Computed values

r²SCAN predicts that a (001)-oriented surface of Y₅Ge₄ (Cmce, #64) (outermost layer 2 Y, subsurface Ge) has a direction-averaged surface stress (tensile positive) of 0.2 N/m. r²SCAN predicts that a random substitutional alloy of Cu₂ZnSi₀.₆₂₅Sn₀.₃₇₅S₄ (Pmn2₁, #31) has a heat of mixing of 7.6 meV atom⁻¹, a solid-solution interaction parameter W of 0.261 eV per shared site, a density of 4.27 g/cm^3 and a (V − V_Vegard)/V_Vegard of 0.0 %.